Computed values

[DFT (r2SCAN)] ordered Hf0.5Ti0.5O2 [Pmmm, No. 47], -2.4% strain applied along the [100] axis: longest distance from Ti to its first shell of neighbours = 2.058 Å, mean transverse strain = 0.779 %
[DFT (PBEsol)] Ti2NbMo3 [Cmmm, No. 65], -2.4% equibiaxial strain in (001): longest distance from Ti to its first shell of neighbours = 3.137 Å, strain normal to the (001) plane = 3.002 %
[DFT (PBE)] Ti3W9Al4 [C2, No. 5], +1.6% equibiaxial strain in (001): longest distance from Ti to its first shell of neighbours = 3.204 Å, strain normal to the (001) plane = -0.831 %
[DFT (r2SCAN)] HfZrTi2O8 [Cm, No. 8], -1% strain applied along the [010] axis: longest distance from Ti to its first shell of neighbours = 2.038 Å, mean transverse strain = 0.258 %
[DFT (PBE)] CaTi2O5 [Pmmn, No. 59], under 10 GPa pressure: longest distance from Ti to its first shell of neighbours = 2.031 Å, change in volume = -14.42 %
[DFT (PBE)] alpha-PbO2-type TiO2, -3% strain applied along the [010] axis: longest distance from Ti to its first shell of neighbours = 2.090 Å, mean transverse strain = 0.890 %
[DFT (PBE)] TiVSi2 [Cmmm]: longest distance from Ti to its first shell of neighbours = 2.881 Å
[DFT (PBEsol)] FeB-type TiSi [Pnma]: longest distance from Ti to its first shell of neighbours = 2.741 Å
[DFT (PBEsol)] Pb2SnTiS6 [Amm2, No. 38]: longest distance from Ti to its first shell of neighbours = 2.330 Å
[DFT (PBEsol)] HfWTi2O8 [C222], +2% biaxial strain in the (001) plane: longest distance from Ti to its first shell of neighbours = 2.040 Å, strain normal to the (001) plane = -2.491 %
[DFT (PBEsol)] TiWSi4 [Amm2, No. 38]: longest distance from Ti to its first shell of neighbours = 2.680 Å
[DFT (PBEsol)] CrTiCN [Cm, No. 8], +1.2% equibiaxial strain in (001): longest distance from Ti to its first shell of neighbours = 2.123 Å, strain normal to the (001) plane = -0.690 %